Hf2Pd (I4/mmm) by hybrid DFT (HSE06) → density of electronic states g(E) within roughly 0.2 eV on either side of the Fermi level 0.449 states/eV per atom, average electron speed at the Fermi level 6.485 10⁵ m/s
InGaSeTe (P1, #1) by rVV10 (remark: doubtful: the gap is so narrow that the bands may be crossed or inverted) → theoretical E_g 0.07 eV
BaSnSb2O8 (P-3m1, #164) by DFT (PBEsol) → heat of formation -1.60 eV atom⁻¹
MnCu8 (I4/mmm, #139), on the lattice of MnPt8 by DFT (PBEsol) → net magnetization 0.47 μB per atom